Calculations on the (100) surface plane of Sc4TiO4Se4 (space group C2/m) (d_slab = 13.1 Å) with r²SCAN yield a D(E) averaged from about 0.2 eV below to about 0.2 eV above E_F of 0.121 states/eV per atom.